| Formula | Space group | measured | Method | Remark | Energy of formation [eV/atom] |
|---|---|---|---|---|---|
| AgAu3O2 | R-3m | - | DFT-PBEsol | - | 0.01 |
| yttrium bismuth tantalum oxide Y2BiTaO7 | Imma | - | BLYP | doubtful: it includes the strain energy of another functional's geometry | -2.98 |
| Fe2PtNi intermetallic | P2/m | - | DFT-PBE | - | -0.08 |
| magnesium sulfide (MgS) | P63mc | MgS (niningerite, Fm-3m): formation enthalpy -1.8 eV/atom (298.15 K) | PET-OMat-S (machine-learned potential) | - | -1.42 |
| Cs4PdNiBi4 | C2/m | - | DFT-PBEsol | - | -0.32 |
| BiSbTe3 | P21/m | - | MACE-MPA-0 (machine-learned potential) | doubtful: it includes the strain energy of another functional's geometry | -0.21 |
| MgO6Si2Zn | R3 | - | PBE+D3(BJ) | doubtful: it includes the strain energy of another functional's geometry | -2.49 |
| Li3Sn2Bi2 intermetallic | C2/m | - | DFT-PBEsol | - | -0.21 |
| Al2BGaN4 | Aem2 | - | PET-OMat-S (machine-learned potential) | - | -1.00 |
| ordered CdS0.2Se0.8 | R-3m | - | DFT-PBEsol | - | -0.48 |
| fluorite-type tin dioxide | - | SnO2 (tetragonal, P42/mnm): formation enthalpy -580.7 kJ/mol (298 K) | SevenNet-l3i5 (machine-learned potential) | - | -1.40 |
| BiPd intermetallic | P63/mmc | - | MACE-MPA-0 (machine-learned potential) | - | -0.33 |
| barium zirconium tantalum oxide Ba4Zr3TaO12 | Im-3m | - | DFT-PBE | - | -3.21 |
| WZr2TaSi4 | Pmmm | - | DFT-PBE | doubtful: it includes the strain energy of another functional's geometry | -0.24 |
| lanthanum bismuth aluminum oxide LaBiAl2O6 | R32 | - | DFT-PBE | doubtful: it includes the strain energy of another functional's geometry | -2.60 |
| Ge2HfSi2Ti3 | Pmm2 | - | PET-OMAD-S (machine-learned potential) | - | -0.54 |